Calculated properties

crystal	space group	system	method	remark	result
trigonal Zr2TaC2N	P3m1, No. 156	boron atom occupying a carbon lattice site (B_C) (next to 3 Ta and 3 Zr), 1 out of 8	PET-OMat-S (machine-learned potential)	-	energy of substitution 0.47 eV
monoclinic CaPd6In6	C2/m, No. 12	neutral palladium-on-indium antisite (Pd_In) (14-fold site), supercell size: 26 atoms, reference: pure elements	r2SCAN+SOC	doubtful: it includes the strain energy of another functional's geometry	formation enthalpy 0.57 eV
hexagonal La2RuIr3	P63/mmc, No. 194	indium atom occupying an iridium lattice site (In_Ir), 16.7% In doping	vdW-DF2	-	DOS within ~0.4 eV of E_F 0.800 states/eV per atom
rhombohedral La2PtPd (11-20)	R-3m, No. 166	4.2 Å thick	HISS	-	E_vac − E_F 3.23 eV
ilmenite-type MgGeO3	-	tungsten atom occupying a germanium lattice site (W_Ge), 1 out of 8	r2SCAN+D3(BJ)-ATM	-	net magnetic moment of the simulation cell (spin only) 2 μ_B; maximum local spin moment 1.042 μ_B
trigonal Ga3AlPAs3 (11-20)	P3m1, No. 156	5.9 Å thick	HSE06 hybrid DFT	-	calculated band gap 1.56 eV
monoclinic SrGeN2 (0 0 1)	P21/c, No. 14	10.5 Å thick	SCAN+rVV10	-	ionization potential (IP) 3.38 eV
tetragonal TiHg2Cd	P4/mmm, No. 123	neutral missing cadmium atom (v_Cd), 32-atom supercell	PBEsol+DMFT	-	maximum long-time d-shell magnetic moment in the paramagnetic phase 1.122 μ_B; largest instantaneous d-shell magnetic moment 2.070 μ_B
BeAg2SnS4	I-4	V substituting for Sn, 1 in 4	r2SCAN meta-GGA	-	energy of substitution -1.20 eV
hexagonal MgFe6P4	P-6m2, No. 187	neutral oxygen interstitial defect (O_i), 33-atom supercell	DFT (PBEsol)	-	displacement d_max of the most displaced host atom 0.342 Å
Sr4Hf3TiO12	P-1	-	N12	-	calculated largest energy gap near the Fermi level 2.696 eV; calculated energy gap between occupied and unoccupied states 2.696 eV
La2CuO4	Cmce	Nb substituting for Cu, 1 in 4	BLYP	-	DOS within ~0.4 eV of E_F 0.019 states/eV per atom
cubic CdPo	F-43m, No. 216	silver atom occupying a cadmium lattice site (Ag_Cd), 1 out of 16	r2SCAN meta-GGA	-	length of lattice vector a 6.733 Å; mean distance between the dopant and its 4 nearest neighbours 2.851 Å; relative change in mean atomic volume -0.849 %
tetragonal Sn6SiO8	I-4m2, No. 119	sodium atom occupying a tin lattice site (Na_Sn), 1 out of 12	TASK	doubtful: the moment doesn't fit the electron count, so bands are partly filled on this k-mesh	net magnetic moment of the simulation cell (spin only) 0.778 μ_B; maximum local spin moment 0.061 μ_B
tetragonal NaAg2Cl3 (1 1 0)	I4/mmm, No. 139	11.0 Å thick	HISS	-	calculated minimum direct band gap 4.321 eV
CaNbO3	R3c	Ag substituting for Ca, 1 in 6	DFT (PBEsol)	-	energy of substitution 4.25 eV
tetragonal Zr4NiCu	P4/mcc, No. 124	-	HISS+SOC	-	DOS within ~0.4 eV of E_F 0.822 states/eV per atom
tetragonal Ba2AgZn4Ge3	P-4m2, No. 115	neutral missing zinc atom (v_Zn) (site 2 of 3), 40-atom supercell	DFT (PBEsol)	-	DOS within ~0.4 eV of E_F 0.363 states/eV per atom
monoclinic Fe2Co3Pt2	C2/m, No. 12	-	DFT (PBEsol)	-	B_0 227 GPa
hexagonal PtPd (11-20)	P-6m2, No. 187	4.1 Å thick	r2SCAN meta-GGA	doubtful	DOS within ~0.2 eV of E_F 2.278 states/eV per atom
Ga6AlP5As2	Cm	neutral As vacancy (site 1 of 2), 42-atom cell	r2SCAN+D3(BJ)-ATM	-	net magnetic moment of the simulation cell (spin only) 1 μ_B; maximum local spin moment 0.187 μ_B
triclinic As5Te7I	P1, No. 1	neutral iodine-on-tellurium antisite (I_Te) (site 3 of 7), 26-atom supercell	rev-vdW-DF2	doubtful: the moment doesn't fit the electron count, so bands are partly filled on this k-mesh	net magnetic moment of the simulation cell (spin only) 0.543 μ_B; maximum local spin moment 0.087 μ_B
orthorhombic Ag2C2N2TeS	Pmn21, No. 31	-	r2SCAN meta-GGA	-	atomic volume 23.1 Å3/atom
trigonal RbNiInCl6 (11-20)	P312, No. 149	6.3 Å thick	SOGGA	-	calculated band gap 0.70 eV